First-principles data

According to DFT-PBE, GdMgAu2 (space group No. 123) has a highest magnetic moment on any atom of 6.98 μB, a net magnetization of 0.97 T, an absolute value of the spin polarization at EF of 9 % and an energy by which FM order is favored over the best competing order of 0.3 meV per magnetic atom.
According to r2SCAN+rVV10, Os2SbO6 (space group P-31m) has a highest magnetic moment on any atom of 0.88 μB, a net magnetization of 0.00 T, an absolute value of the spin polarization at EF of 0.0 % and an energy by which FM order is favored over the best competing order of -11 meV per magnetic atom.
At the r2SCAN+U level, Ra2NiRhO6 (space group No. 225) shows a highest magnetic moment on any atom of 1.71 μB, a net magnetization of 0.00 T and an energy by which FM order is favored over the best competing order of -6 meV per magnetic atom.
According to DFT-r2SCAN, Cr3S4-type FeTi2S4 has a highest magnetic moment on any atom of 3.05 μB, a net magnetization of 0.21 T, an absolute value of the spin polarization at EF of 65 % and an energy by which FM order is favored over the best competing order of 9 meV per magnetic atom.
According to r2SCAN+U, CuNiO2 (space group No. 141) has a highest magnetic moment on any atom of 1.65 μB, a net magnetization of 0.00 T and an energy by which FM order is favored over the best competing order of -85 meV per magnetic atom.
According to DFT-PBE, MnCo4Al3 (space group No. 229) has a highest magnetic moment on any atom of 2.73 μB, a net magnetization of 0.50 T, an absolute value of the spin polarization at EF of 94 % and an energy by which FM order is favored over the best competing order of 126 meV per magnetic atom.
According to DFT-r2SCAN, Pu2Pt3Si5 (space group No. 72) has a highest magnetic moment on any atom of 4.89 μB, a net magnetization of 0.00 T, an absolute value of the spin polarization at EF of 0.0 % and an energy by which FM order is favored over the best competing order of -33 meV per magnetic atom.
At the DFT-r2SCAN level, MnPoO3 (space group Pnma) shows a highest magnetic moment on any atom of 4.14 μB, a net magnetization of 0.00 T and an energy by which FM order is favored over the best competing order of -48 meV per magnetic atom.